Calculated properties

Formula	Space group	Theory	Mean imaginary part of the interband dielectric function from 800 to 2500 nm
In₂Ta₃Se₆	No. 187	r2SCAN+rVV10	16
ScMoB₄	No. 191	DFT-r2SCAN	24
ZrIrCu	Cmcm	DFT-r2SCAN	36
Ti2CrIr	P4/mmm	DFT-r2SCAN	31
La₈Ir₃PtTe₄	No. 166	r2SCAN+rVV10	8.2
Hf₆ZnBi₂	No. 189	DFT-r2SCAN	27
HfPt₂Zn	No. 59	DFT-r2SCAN	25
SrScIn₂	No. 51	DFT-r2SCAN	27